Calculated properties

InGa₂SbAs₂ in #156
functional: PET-OMat-S (machine-learned potential)
elastic constant C44: 25.10 GPa
Poisson's ratio (Hill average): 0.261
Vickers hardness (empirical estimate): 4.215 GPa
longitudinal speed of sound in a polycrystal: 4.067 km/s
transverse speed of sound in a polycrystal: 2.312 km/s
elastic Debye temperature: 252.4 K